Computed values

Os4SiGe3 [R3]; GW (G0W0@PBEsol); calculated bandgap: 0.68 eV
hafnium nickel germanide (Hf4NiGe4) [No. 12], (110) slab, 13.8 Å film; BEEF-vdW; calculated bandgap: 0.00 eV